When Rh2MnAl (space group Fm-3m) is calculated with DFT-r2SCAN, the crystallographic density D_x is 8.79 g/cm3, the energy of cohesion is 5.26 eV/atom and the density of states at the Fermi level is 0.465 per eV per atom.
When rhombohedral Ba6Ni3ScHfOsO18 (space group R3m) is calculated with DFT-r2SCAN, the crystallographic density D_x is 7.12 g/cm3, the ΔE vs. competing phases is 23 meV per atom and the energy of cohesion is 5.69 eV/atom.
We ran r²SCAN+rVV10 on monoclinic CuTaWO7 (space group C2/c) and found that its crystallographic density D_x is 7.61 g/cm3, its ΔE vs. competing phases is 39 meV per atom and its energy of cohesion is 6.24 eV/atom.
We ran r²SCAN+U on tetragonal Cu3SiO4 (space group I-42m) and found that its crystallographic density D_x is 5.30 g/cm3 and its ΔE vs. competing phases is 104 meV per atom.
When triclinic Sr2SnC3 (space group P-1) is calculated with r²SCAN+rVV10, the crystallographic density D_x is 3.81 g/cm3, the ΔE vs. competing phases is 75 meV per atom, the energy of cohesion is 5.39 eV/atom and the density of states at the Fermi level is 0.19 per eV per atom.
We ran r²SCAN+rVV10 on monoclinic MnSi2Bi (space group C2/m) and found that its crystallographic density D_x is 7.56 g/cm3, its ΔE vs. competing phases is 61 meV per atom, its energy of cohesion is 4.05 eV/atom and its density of states at the Fermi level is 0.19 per eV per atom.
When ScIn3O3 (space group P4/mmm) is calculated with DFT-r2SCAN, the crystallographic density D_x is 6.55 g/cm3, the ΔE vs. competing phases is 270 meV per atom, the energy of cohesion is 4.59 eV/atom and the density of states at the Fermi level is 0.13 per eV per atom.
We ran r²SCAN+rVV10 on cubic ReTeS (space group F-43m) and found that its crystallographic density D_x is 8.98 g/cm3, its ΔE vs. competing phases is -30 meV per atom and its energy of cohesion is 4.97 eV/atom.
When Sr3GaO2 (space group Pmmn) is calculated with DFT-r2SCAN, the crystallographic density D_x is 4.69 g/cm3, the energy of cohesion is 4.42 eV/atom and the density of states at the Fermi level is 0.194 per eV per atom.
We ran r²SCAN+rVV10 on hexagonal BaZrSe3 (space group P63/mmc) and found that its crystallographic density D_x is 5.46 g/cm3, its ΔE vs. competing phases is 76 meV per atom, its energy of cohesion is 5.15 eV/atom and its density of states at the Fermi level is 0.04 per eV per atom.
We ran r²SCAN+rVV10 on triclinic ZnTiSb2O6 (space group P-1) and found that its crystallographic density D_x is 5.57 g/cm3, its ΔE vs. competing phases is 13 meV per atom and its energy of cohesion is 5.00 eV/atom.
We ran DFT-r2SCAN on trigonal Ni9Sn (space group P-3m1) and found that its crystallographic density D_x is 9.43 g/cm3, its ΔE vs. competing phases is 54 meV per atom, its energy of cohesion is 4.51 eV/atom and its density of states at the Fermi level is 1.04 per eV per atom.
We ran DFT-r2SCAN on Sr3PtTe4 (space group Pmn21) and found that its crystallographic density D_x is 5.96 g/cm3, its ΔE vs. competing phases is 50 meV per atom, its energy of cohesion is 4.09 eV/atom and its density of states at the Fermi level is 0.10 per eV per atom.
We ran DFT-r2SCAN on monoclinic Mg3MoN4 (space group P21/m) and found that its crystallographic density D_x is 3.82 g/cm3, its ΔE vs. competing phases is 37 meV per atom and its energy of cohesion is 4.70 eV/atom.
When orthorhombic RuWO4N (space group Pccn) is calculated with r²SCAN+rVV10, the crystallographic density D_x is 7.94 g/cm3 and the energy of cohesion is 6.09 eV/atom.
We ran r²SCAN+rVV10 on triclinic Sb3Te7 (space group P1) and found that its crystallographic density D_x is 5.84 g/cm3, its ΔE vs. competing phases is 34 meV per atom and its energy of cohesion is 2.65 eV/atom.
We ran r²SCAN+rVV10 on monoclinic Zn2OSe (space group P21/c) and found that its crystallographic density D_x is 5.44 g/cm3, its ΔE vs. competing phases is 70 meV per atom and its energy of cohesion is 3.41 eV/atom.
Experimentally, MnMoO4 (monoclinic, C2/m) has a density of 4.05 g/cm³ (298 K). We ran r²SCAN+U on tetragonal MnMoO4 (space group I41md) and found that its crystallographic density D_x is 5.50 g/cm3, its ΔE vs. competing phases is 86 meV per atom and its density of states at the Fermi level is 0.03 per eV per atom.
When triclinic Ag5TiS4 (space group P-1) is calculated with r²SCAN+rVV10, the crystallographic density D_x is 6.33 g/cm3, the ΔE vs. competing phases is 28 meV per atom, the energy of cohesion is 3.80 eV/atom and the density of states at the Fermi level is 0.11 per eV per atom.
When Cu5Sn2Ta2Te10 (space group P-4) is calculated with r²SCAN+rVV10, the crystallographic density D_x is 6.80 g/cm3, the energy of cohesion is 3.90 eV/atom and the density of states at the Fermi level is 0.082 per eV per atom.
When trigonal YAu3P2 (space group P-3m1) is calculated with r²SCAN+rVV10, the crystallographic density D_x is 10.52 g/cm3, the ΔE vs. competing phases is 194 meV per atom, the energy of cohesion is 4.29 eV/atom and the density of states at the Fermi level is 0.12 per eV per atom.
When chalcopyrite MgSnAs2 is calculated with r²SCAN+rVV10, the crystallographic density D_x is 4.45 g/cm3, the ΔE vs. competing phases is -23 meV per atom and the energy of cohesion is 3.24 eV/atom.
We ran r²SCAN+rVV10 on orthorhombic Ag2CoGe2Te5 (space group Pca21) and found that its crystallographic density D_x is 7.10 g/cm3, its ΔE vs. competing phases is 57 meV per atom, its energy of cohesion is 3.25 eV/atom and its density of states at the Fermi level is 0.10 per eV per atom.
When monoclinic PbZnO2(OH)2 (space group P21/c) is calculated with r²SCAN+rVV10, the crystallographic density D_x is 7.33 g/cm3, the ΔE vs. competing phases is -29 meV per atom and the energy of cohesion is 3.84 eV/atom.
When orthorhombic GaHf2O4 (space group Pmn21) is calculated with DFT-r2SCAN, the crystallographic density D_x is 8.62 g/cm3, the ΔE vs. competing phases is 98 meV per atom, the energy of cohesion is 7.01 eV/atom and the density of states at the Fermi level is 0.05 per eV per atom.
We ran r²SCAN+rVV10 on Tl2TeO6 (space group P2/c) and found that its crystallographic density D_x is 9.15 g/cm3, its ΔE vs. competing phases is 43 meV per atom and its energy of cohesion is 3.67 eV/atom.
We ran r²SCAN+U on orthorhombic Li2MnGeO4 (space group Pmn21) and found that its crystallographic density D_x is 3.83 g/cm3.
When hexagonal Cu3FeGa2Rh2O9 (space group P-6m2) is calculated with r²SCAN+U, the crystallographic density D_x is 6.35 g/cm3 and the ΔE vs. competing phases is 52 meV per atom.
When monoclinic Si3O4N2H2 (space group C2/c) is calculated with r²SCAN+rVV10, the crystallographic density D_x is 2.46 g/cm3, the ΔE vs. competing phases is 17 meV per atom and the energy of cohesion is 5.67 eV/atom.
When cubic Cd2CoO4 (space group Fd-3m) is calculated with r²SCAN+U, the crystallographic density D_x is 6.52 g/cm3 and the ΔE vs. competing phases is 149 meV per atom.
We ran DFT-r2SCAN on trigonal ZrNbMn3Zn (space group P-3m1) and found that its crystallographic density D_x is 7.25 g/cm3, its energy of cohesion is 4.00 eV/atom and its density of states at the Fermi level is 0.80 per eV per atom.
When tetragonal LuCr2Ga4 (space group I4/mmm) is calculated with DFT-r2SCAN, the crystallographic density D_x is 8.10 g/cm3, the ΔE vs. competing phases is 38 meV per atom, the energy of cohesion is 3.54 eV/atom and the density of states at the Fermi level is 0.31 per eV per atom.